First-principles data

Crystal; System; Theory; Remark; Result
bare (100)-oriented copper surface; ordered monolayer of the alkyne C20H38 (R-C≡CH → RCC* + ½ H2, R = octadecyl), molecular coverage 3.94 nm⁻², 1 per periodic cell; BEEF-vdW on rev-vdW-DF2 geometries; "this kind of calculation missed its lab check; such changes were mostly too negative"; work function shift relative to the uncoated surface -1.43 eV
(001) face of bare monoclinic HfO2; ordered monolayer of the carboxylic acid C5H10O2 (R-COOH → RCOO* + H*, R = butyl, H* on a surface anion), molecular coverage 3.79 nm⁻², 1 per periodic cell; rev-vdW-DF2; "this kind of calculation missed its lab check; such changes were mostly too negative; includes a rearrangement of the surface"; work function shift relative to the uncoated surface, from the vacuum potential step in the absence of band bending -1.83 eV
pristine α-Al2O3(0001); ordered monolayer of the thiol C11H22S (R-SH → RS* + H*, R = undec-10-enyl, H* on a surface anion), molecular coverage 3.41 nm⁻², 2 per periodic cell; r2SCAN+rVV10 on rev-vdW-DF2 geometries; "this kind of calculation missed its lab check; such changes were mostly too negative"; work function shift relative to the uncoated surface, from the vacuum potential step in the absence of band bending 1.44 eV
bare (110)-oriented tungsten surface; ordered monolayer of the amine C12H27N (R-NH2 → RNH2*, R = dodecyl), molecular coverage 4.04 nm⁻², 2 per periodic cell; optB88-vdW on rev-vdW-DF2 geometries; "this kind of calculation missed its lab check; such changes were mostly too negative; noisy by about 0.05 eV"; work function shift relative to the uncoated surface -2.72 eV
adsorbate-free TiN(100); ordered monolayer of the phosphonic acid C8H19O3P (R-PO(OH)2 → RPO3* + H2, R = octyl), molecular coverage 4.48 nm⁻², 2 per periodic cell; BEEF-vdW on rev-vdW-DF2 geometries; "this kind of calculation missed its lab check; such changes were mostly too negative"; work function shift relative to the uncoated surface 1.97 eV
bare (111)-oriented silver surface; ordered monolayer of the carboxylic acid C19H38O2 (R-COOH → RCOO* + ½ H2, R = octadecyl), molecular coverage 4.63 nm⁻², 1 per periodic cell; BEEF-vdW on rev-vdW-DF2 geometries; "this kind of calculation missed its lab check; such changes were mostly too negative"; work function shift relative to the uncoated surface -0.26 eV
Si(111), with one H on each top Si atom; ordered monolayer of the alkyne C6H10 (Si-H* + R-C≡CH → Si-CH=CHR*, R = butyl), 3.91 molecules per nm², 2 per cell; optB88-vdW on rev-vdW-DF2 geometries; "this kind of calculation missed its lab check; such changes were mostly too negative"; work function shift relative to the uncoated surface, from the vacuum potential step in the absence of band bending -1.02 eV
bare (110)-oriented molybdenum surface; ordered monolayer of the thiol C11H24OS (R-SH → RS* + ½ H2, R = 11-hydroxyundecyl), molecular coverage 3.58 nm⁻², 1 per periodic cell; BEEF-vdW on rev-vdW-DF2 geometries; "this kind of calculation missed its lab check; such changes were mostly too negative"; work function shift relative to the uncoated surface -1.22 eV
bare (111)-oriented nickel surface; ordered monolayer of the thiol C4H10S (R-SH → RS* + ½ H2, R = butyl), molecular coverage 5.5 nm⁻², 2 per periodic cell; optB88-vdW on rev-vdW-DF2 geometries; "this kind of calculation missed its lab check; such changes were mostly too negative; noisy by about 0.05 eV"; work function shift relative to the uncoated surface -1.73 eV
bare monoclinic ZrO2(-111); ordered monolayer of the thiol C10H5F17S (R-SH → RS* + H*, R = 1H,1H,2H,2H-perfluorodecyl, H* on a surface anion), 2.25 molecules per nm², 1 per cell; optB88-vdW on rev-vdW-DF2 geometries; "this kind of calculation missed its lab check; such changes were mostly too negative"; work function shift relative to the uncoated surface, from the vacuum potential step in the absence of band bending 0.58 eV
bare (111)-oriented gold surface; ordered monolayer of the thiol C11H25NS (R-SH → RS* + ½ H2, R = 11-aminoundecyl), molecular coverage 3.92 nm⁻², 2 per periodic cell; rev-vdW-DF2; "this kind of calculation missed its lab check; without the metal adatoms that real thiolates bind; such changes were mostly too negative; without the herringbone reconstruction"; work function shift relative to the uncoated surface -1.15 eV
bare (101)-oriented anatase TiO2 substrate; ordered monolayer of the sulfonic acid C6H6O3S (R-SO3H → RSO3* + H*, R = phenyl, H* on a surface anion), molecular coverage 2.58 nm⁻², 1 per periodic cell; r2SCAN+rVV10 on rev-vdW-DF2 geometries; "this kind of calculation missed its lab check; such changes were mostly too negative"; work function shift relative to the uncoated surface, from the vacuum potential step in the absence of band bending -1.48 eV
bare (0001)-oriented ruthenium surface; ordered monolayer of the phosphonic acid C10H6F17O3P (R-PO(OH)2 → RPO3* + H2, R = 1H,1H,2H,2H-perfluorodecyl), molecular coverage 3.17 nm⁻², 2 per periodic cell; rev-vdW-DF2; "this kind of calculation missed its lab check; such changes were mostly too negative"; work function shift relative to the uncoated surface 0.79 eV
α-quartz SiO2(0001) slab with a geminal hydroxyl coverage of 9.7 OH/nm²; ordered monolayer of the aminosilane C6H17NSi (O-H* + R-SiMe2(NMe2) → O-SiMe2R* + HNMe2, R = ethyl), molecular coverage 1.95 nm⁻², 2 per periodic cell; BEEF-vdW on rev-vdW-DF2 geometries; "this kind of calculation missed its lab check; such changes were mostly too negative"; work function shift relative to the uncoated surface, from the vacuum potential step in the absence of band bending -0.96 eV
adsorbate-free Cu2O(111); ordered monolayer of the phosphonic acid C7H9O3P (R-PO(OH)2 → RPO3H* + H*, R = benzyl, H* on a surface anion), molecular coverage 4.84 nm⁻², 3 per periodic cell; rev-vdW-DF2; "this kind of calculation missed its lab check; such changes were mostly too negative; a non-stoichiometric surface may be more stable; not every molecule is bonded to the surface; protons moved, so the layer isn't quite the equation's product; includes a rearrangement of the surface"; work function shift relative to the uncoated surface, from the vacuum potential step in the absence of band bending -0.95 eV
bare (0001)-oriented cobalt surface; ordered monolayer of the phosphonic acid C8H19O3P (R-PO(OH)2 → RPO3H* + ½ H2, R = octyl), molecular coverage 4.76 nm⁻², 1 per periodic cell; rev-vdW-DF2; "this kind of calculation missed its lab check; such changes were mostly too negative"; work function shift relative to the uncoated surface -1.71 eV